First-principles data

At the DFT-r2SCAN level, Cu2MgO4 (I41/amd) shows a softest optical mode frequency at q = 0 (negative if unstable) of 80.42 1/cm, a κl,avg (300 K) of 26.41 W/m·K, a lattice contribution to the thermal conductivity normal to the c axis at 300 K of 37.01 W/m·K, a κL along the c axis at 300 K of 5.205 W/m·K and a directionally averaged lattice thermal conductivity at 300 K without isotope scattering of 26.88 W/m·K.
According to DFT-PBEsol, CsKNa2Te2 (P4mm) has a softest optical mode frequency at q = 0 (negative if unstable) of 50.90 1/cm, a mean clamped-ion dielectric constant of 4.432 and a static refractive index n(0) averaged over directions of 2.105.
According to DFT-PBEsol, CdZnSSe (P3m1) (-2.4% (0001) biaxial strain, out-of-plane dimension fixed) has a softest optical mode frequency at q = 0 (negative if unstable) of 23.74 1/cm.
According to DFT-r2SCAN, YAgSe2 (P-3m1) has a softest optical mode frequency at q = 0 (negative if unstable) of 39.80 1/cm.